Computed values

We ran r2SCAN+rVV10 on C11H20Cl3NO3 (P21) and found that its nearest neighbours (C–Cl) is 1.78 Å.

We ran DFT-r2SCAN on monoclinic Pr2AlGe6 (C2/m) and found that its nearest neighbours (Ge–Ge) is 2.48 Å, its nearest neighbours (Al–Ge) is 2.55 Å and its nearest neighbours (Pr–Ge) is 3.15 Å.

We ran DFT-r2SCAN on Zn$_8$Au$_2$Mn (#71) and found that its nearest neighbours (Zn–Zn) is 2.61 Å, its nearest neighbours (Mn–Zn) is 2.62 Å and its nearest neighbours (Au–Zn) is 2.64 Å.

When K2AcBiTe4 (P2/m) is calculated with r2SCAN+rVV10, the nearest neighbours (Bi–Te) is 3.19 Å, the nearest neighbours (Ac–Te) is 3.31 Å and the nearest neighbours (K–Te) is 3.47 Å.